Simulation summary

At the PBEsol (partly with r2SCAN force constants) + T-matrix and Boltzmann transport level, Si-site Mn in beta-silicon nitride (charge -2, 5 unpaired electrons, no free-carrier scattering, 1e20 defects/cm³) (remark: the same calculation in r2SCAN missed its lab check on dopants that give free carriers; the defect's scattering is probably a little low; leaves out scattering by the defect's spin or reorientation; this method makes the pure crystal's conductivity far too high) shows a ⟨τph-def⁻¹⟩ at 2 THz of 2.7 ns⁻¹, a ⟨τph-def⁻¹⟩ at 3 THz of 42 ns⁻¹, a ⟨τph-def⁻¹⟩ at 4 THz of 230 ns⁻¹, a ⟨τph-def⁻¹⟩ at 6 THz of 200 ns⁻¹, a ⟨τph-def⁻¹⟩ at 8 THz of 190 ns⁻¹ and a ⟨τph-def⁻¹⟩ at 12 THz of 140 ns⁻¹.
According to PBEsol (partly with r2SCAN force constants) + T-matrix and Boltzmann transport, Ga-site B in corundum-type gallium(III) oxide (neutral, B relaxed off the site, 1e20 defects/cm³) (remark: the same calculation in r2SCAN missed its lab check; the change in the bonds probably reaches beyond the atoms calculated) has a ⟨τph-def⁻¹⟩ at 1.5 THz of 2.9 ns⁻¹, a ⟨τph-def⁻¹⟩ at 2 THz of 11 ns⁻¹, a ⟨τph-def⁻¹⟩ at 3 THz of 110 ns⁻¹, a ⟨τph-def⁻¹⟩ at 4 THz of 100 ns⁻¹, a ⟨τph-def⁻¹⟩ at 6 THz of 110 ns⁻¹ and a ⟨τph-def⁻¹⟩ at 8 THz of 140 ns⁻¹.
According to PBEsol (partly with r2SCAN force constants) + T-matrix and Boltzmann transport, a substitutional Mo dopant in diamond cubic silicon (neutral, 2 unpaired electrons, 1e20 defects/cm³) (remark: the same calculation in r2SCAN missed its lab check; leaves out scattering by the defect's spin or reorientation; from a small supercell, whose images affect the defect strongly) has a ⟨τph-def⁻¹⟩ at 1 THz of 0.55 ns⁻¹, a ⟨τph-def⁻¹⟩ at 1.5 THz of 5.6 ns⁻¹, a ⟨τph-def⁻¹⟩ at 2 THz of 330 ns⁻¹, a ⟨τph-def⁻¹⟩ at 3 THz of 130 ns⁻¹, a ⟨τph-def⁻¹⟩ at 4 THz of 140 ns⁻¹ and a ⟨τph-def⁻¹⟩ at 6 THz of 110 ns⁻¹.
At the r2SCAN + T-matrix and Boltzmann transport level, Al-site Au in wurtzite aluminum nitride (space group #186) (charge -2, no free-carrier scattering, 1e20 defects/cm³) (remark: this method missed its lab check on dopants that give free carriers; the defect's scattering is probably a little low; rough, as an atom is too loosely held to be harmonic) shows a ⟨τph-def⁻¹⟩ at 2 THz of 310 ns⁻¹, a ⟨τph-def⁻¹⟩ at 3 THz of 17 ns⁻¹, a ⟨τph-def⁻¹⟩ at 4 THz of 20 ns⁻¹, a ⟨τph-def⁻¹⟩ at 6 THz of 81 ns⁻¹, a ⟨τph-def⁻¹⟩ at 8 THz of 160 ns⁻¹ and a ⟨τph-def⁻¹⟩ at 12 THz of 160 ns⁻¹.
At the PBEsol (partly with r2SCAN force constants) + T-matrix and Boltzmann transport level, C on Al's site in zinc-blende AlAs (space group F-43m) (charge -1, no free-carrier scattering, 1e20 defects/cm³) (remark: the same calculation in r2SCAN missed its lab check on dopants that give free carriers; the defect's scattering is probably a little low; from a small supercell, whose images affect the defect strongly) shows a ⟨τph-def⁻¹⟩ at 0.5 THz of 0.044 ns⁻¹, a ⟨τph-def⁻¹⟩ at 1 THz of 0.80 ns⁻¹, a ⟨τph-def⁻¹⟩ at 1.5 THz of 5.2 ns⁻¹, a ⟨τph-def⁻¹⟩ at 2 THz of 24 ns⁻¹, a ⟨τph-def⁻¹⟩ at 3 THz of 36 ns⁻¹ and a ⟨τph-def⁻¹⟩ at 4 THz of 26 ns⁻¹.
According to PBEsol (partly with r2SCAN force constants) + T-matrix and Boltzmann transport, C-site F in 4H-silicon carbide (4H polytype, hexagonal (h) C site, neutral, 1 unpaired electron, F relaxed off the site, 1e20 defects/cm³) (remark: the same calculation in r2SCAN missed its lab check; leaves out scattering by the defect's spin or reorientation; from a small supercell, whose images affect the defect strongly; rough, as an atom is too loosely held to be harmonic) has a ⟨τph-def⁻¹⟩ at 2 THz of 2.5 ns⁻¹, a ⟨τph-def⁻¹⟩ at 3 THz of 56 ns⁻¹, a ⟨τph-def⁻¹⟩ at 4 THz of 280 ns⁻¹, a ⟨τph-def⁻¹⟩ at 6 THz of 190 ns⁻¹, a ⟨τph-def⁻¹⟩ at 8 THz of 120 ns⁻¹ and a ⟨τph-def⁻¹⟩ at 12 THz of 110 ns⁻¹.
According to HSE06 (partly with r2SCAN force constants) + T-matrix and Boltzmann transport, In-site Be in bixbyite indium(III) oxide (C2-symmetric In site, charge -1, Be relaxed off the site, no free-carrier scattering, 1e20 defects/cm³) (remark: the same calculation in r2SCAN missed its lab check on dopants that give free carriers; the defect's scattering is probably a little low) has a ⟨τph-def⁻¹⟩ at 0.5 THz of 0.052 ns⁻¹, a ⟨τph-def⁻¹⟩ at 1 THz of 0.78 ns⁻¹, a ⟨τph-def⁻¹⟩ at 1.5 THz of 3.9 ns⁻¹, a ⟨τph-def⁻¹⟩ at 2 THz of 13 ns⁻¹, a ⟨τph-def⁻¹⟩ at 3 THz of 68 ns⁻¹ and a ⟨τph-def⁻¹⟩ at 4 THz of 97 ns⁻¹.
According to HSE06 (partly with r2SCAN force constants) + T-matrix and Boltzmann transport, Mg on Ga's site in zinc-blende GaSb (space group F-43m) (charge -1, no free-carrier scattering, 1e20 defects/cm³) (remark: the same calculation in r2SCAN missed its lab check on dopants that give free carriers; the defect's scattering is probably a little low) has a ⟨τph-def⁻¹⟩ at 0.5 THz of 0.067 ns⁻¹, a ⟨τph-def⁻¹⟩ at 1 THz of 1.6 ns⁻¹, a ⟨τph-def⁻¹⟩ at 1.5 THz of 29 ns⁻¹, a ⟨τph-def⁻¹⟩ at 2 THz of 34 ns⁻¹ and a ⟨τph-def⁻¹⟩ at 3 THz of 4.9 ns⁻¹.
According to r2SCAN + T-matrix and Boltzmann transport, In-site Nb in zinc blende indium phosphide (space group #216) (charge +2, no free-carrier scattering, 1e20 defects/cm³) (remark: this method missed its lab check on dopants that give free carriers; the defect's scattering is probably a little low) has a ⟨τph-def⁻¹⟩ at 0.5 THz of 0.065 ns⁻¹, a ⟨τph-def⁻¹⟩ at 1 THz of 1.8 ns⁻¹, a ⟨τph-def⁻¹⟩ at 1.5 THz of 21 ns⁻¹, a ⟨τph-def⁻¹⟩ at 2 THz of 53 ns⁻¹ and a ⟨τph-def⁻¹⟩ at 3 THz of 87 ns⁻¹.
At the HSE06 (partly with r2SCAN force constants) + T-matrix and Boltzmann transport level, Ga-site Na in zinc blende gallium arsenide (charge -2, no free-carrier scattering, 1e20 defects/cm³) (remark: the same calculation in r2SCAN missed its lab check on dopants that give free carriers; the defect's scattering is probably a little low) shows a ⟨τph-def⁻¹⟩ at 0.5 THz of 0.18 ns⁻¹, a ⟨τph-def⁻¹⟩ at 1 THz of 5.3 ns⁻¹, a ⟨τph-def⁻¹⟩ at 1.5 THz of 220 ns⁻¹, a ⟨τph-def⁻¹⟩ at 2 THz of 110 ns⁻¹, a ⟨τph-def⁻¹⟩ at 3 THz of 63 ns⁻¹ and a ⟨τph-def⁻¹⟩ at 4 THz of 20 ns⁻¹.
According to PBEsol (partly with r2SCAN force constants) + T-matrix and Boltzmann transport, interstitial Li in C (space group Fd-3m) (charge +1, no free-carrier scattering, 1e20 defects/cm³) (remark: the same calculation in r2SCAN missed its lab check on dopants that give free carriers; from a small supercell, whose images affect the defect strongly) has a ⟨τph-def⁻¹⟩ at 4 THz of 0.051 ns⁻¹, a ⟨τph-def⁻¹⟩ at 6 THz of 0.27 ns⁻¹, a ⟨τph-def⁻¹⟩ at 8 THz of 0.91 ns⁻¹, a ⟨τph-def⁻¹⟩ at 12 THz of 6.0 ns⁻¹, a ⟨τph-def⁻¹⟩ at 16 THz of 29 ns⁻¹ and a ⟨τph-def⁻¹⟩ at 24 THz of 87 ns⁻¹.
At the r2SCAN + T-matrix and Boltzmann transport level, Zn-site Na in wurtzite zinc oxide (space group #186) (charge -1, no free-carrier scattering, 1e20 defects/cm³) (remark: this method missed its lab check on dopants that give free carriers; the defect's scattering is probably a little low; the longest shear waves are probably too slow) shows a ⟨τph-def⁻¹⟩ at 0.5 THz of 0.041 ns⁻¹ and a ⟨τph-def⁻¹⟩ at 1 THz of 0.48 ns⁻¹.
According to r2SCAN + T-matrix and Boltzmann transport, Ga-site Ti in cubic gallium phosphide (charge +1, no free-carrier scattering, 1e20 defects/cm³) (remark: this method missed its lab check on dopants that give free carriers; the defect's scattering is probably a little low) has a ⟨τph-def⁻¹⟩ at 0.5 THz of 0.021 ns⁻¹, a ⟨τph-def⁻¹⟩ at 1 THz of 0.37 ns⁻¹, a ⟨τph-def⁻¹⟩ at 1.5 THz of 2.4 ns⁻¹, a ⟨τph-def⁻¹⟩ at 2 THz of 10 ns⁻¹ and a ⟨τph-def⁻¹⟩ at 3 THz of 42 ns⁻¹.
According to HSE06 (partly with r2SCAN force constants) + T-matrix and Boltzmann transport, B-site Be in cubic boron phosphide (charge -1, no free-carrier scattering, 1e20 defects/cm³) (remark: the same calculation in r2SCAN missed its lab check on dopants that give free carriers) has a ⟨τph-def⁻¹⟩ at 1.5 THz of 0.015 ns⁻¹, a ⟨τph-def⁻¹⟩ at 2 THz of 0.046 ns⁻¹, a ⟨τph-def⁻¹⟩ at 3 THz of 0.24 ns⁻¹, a ⟨τph-def⁻¹⟩ at 4 THz of 0.85 ns⁻¹, a ⟨τph-def⁻¹⟩ at 6 THz of 7.7 ns⁻¹ and a ⟨τph-def⁻¹⟩ at 8 THz of 45 ns⁻¹.
According to PBEsol (partly with r2SCAN force constants) + T-matrix and Boltzmann transport, Ga-site Fe in indium gallium zinc oxide (space group #160) (ordered model, charge +1, 4 unpaired electrons, no free-carrier scattering, 1e20 defects/cm³) (remark: the same calculation in r2SCAN missed its lab check on dopants that give free carriers; the defect's scattering is probably a little low; leaves out scattering by the defect's spin or reorientation; the change in the bonds probably reaches beyond the atoms calculated; the real, disordered material conducts heat much less well) has a ⟨τph-def⁻¹⟩ at 0.5 THz of 0.0049 ns⁻¹, a ⟨τph-def⁻¹⟩ at 1 THz of 0.061 ns⁻¹, a ⟨τph-def⁻¹⟩ at 1.5 THz of 0.27 ns⁻¹, a ⟨τph-def⁻¹⟩ at 2 THz of 0.88 ns⁻¹, a ⟨τph-def⁻¹⟩ at 3 THz of 11 ns⁻¹ and a ⟨τph-def⁻¹⟩ at 4 THz of 16 ns⁻¹.
According to r2SCAN + T-matrix and Boltzmann transport, a substitutional O dopant in diamond-cubic germanium (space group #227) (charge -2, O relaxed off the site, like an interstitial beside a vacancy, no free-carrier scattering, 1e20 defects/cm³) (remark: this method missed its lab check on dopants that give free carriers; rough, as its electronic state depends on the k-points; rough, as an atom is too loosely held to be harmonic; sensitive to a small gap between the defect's levels) has a ⟨τph-def⁻¹⟩ at 0.5 THz of 0.28 ns⁻¹, a ⟨τph-def⁻¹⟩ at 1 THz of 51 ns⁻¹, a ⟨τph-def⁻¹⟩ at 1.5 THz of 67 ns⁻¹, a ⟨τph-def⁻¹⟩ at 2 THz of 110 ns⁻¹, a ⟨τph-def⁻¹⟩ at 3 THz of 99 ns⁻¹ and a ⟨τph-def⁻¹⟩ at 4 THz of 46 ns⁻¹.